First-principles data

crystal	symmetry	functional	remark	magnetic moment [Bohr magnetons per atom]
Ba3Ca4H12BrCl	I4mm	r²SCAN	-	0.00
orthorhombic Th5InAs4	Cmcm, No. 63	r²SCAN	-	0.00
cubic TiNiCuSn	F-43m, No. 216	r²SCAN	-	0.00
monoclinic Cs2InCr2HfSe8	C2/m, No. 12	r²SCAN	-	0.00
trigonal V3AuB5	P-3m1, No. 164	r²SCAN	-	0.00
monoclinic Ra2CdO3	C2/c, No. 15	r²SCAN+rVV10	-	0.00
spinel magnesium scandium selenide	Fd-3m, No. 227	r²SCAN+rVV10	-	0.00
Ga16BiAs15	I-43m	r²SCAN	-	0.00
monoclinic RhTi2Se4	C2/m, No. 12	r²SCAN	-	0.00
NaCa3CoO6	C2	r²SCAN	the magnetic order is undecided	0.18
tetragonal PbNd4Te3	I4/mmm, No. 139	r²SCAN+rVV10	4f moments left out	0.00
Sr7Pb2Ta2N6	C2	r²SCAN	-	0.00
rhombohedral KNaSi4O9	R3, No. 146	r²SCAN	-	0.00
orthorhombic Ba3BiO5	Pmn21, No. 31	r²SCAN+rVV10	-	0.00
orthorhombic calcium pyroantimonate (Ca2Sb2O7)	Imma, No. 74	r²SCAN	-	0.00
trigonal CsSc9Se12	P31m, No. 157	r²SCAN	-	0.00
monoclinic TlZn7Sc15HfO32	Cm, No. 8	r²SCANh	-	0.00
orthorhombic CuBe2P2N5	Cmc21, No. 36	r²SCAN	-	0.00
Ni31MnO32	Pmmm	r²SCAN+U	-	0.05
cubic CaMgS2	Fd-3m, No. 227	r²SCAN+rVV10	-	0.00
tetragonal Li31MnO8Cl16	P4mm, No. 99	r²SCAN	the magnetic order is undecided	0.07
Li2Mg30Zn8O39	P4/mmm	r²SCAN	-	0.00
Lu6PdCl10	P-1	r²SCAN	-	0.00
BaSr2Fe2N4	Pnnm	r²SCAN	-	0.00
Zn16SiTe15	I-43m	r²SCANh	-	0.00
Ti2Ge	P-62m	r²SCAN	-	0.00
TiSn3	P42/mnm	PBEsol	-	0.00
monoclinic LiLa2SbO6	P21/c, No. 14	r²SCAN	-	0.00
cubic Ba4Sb6O19	Pn-3, No. 201	r²SCAN	-	0.00
monoclinic Ag7Hg(AsO4)(SO4)Te2	P21, No. 4	r²SCAN	-	0.00
tetragonal HgBeTe2	I-42d, No. 122	r²SCAN+rVV10	-	0.00
triclinic LiVO3·H2O	P1, No. 1	r²SCAN+rVV10	-	0.00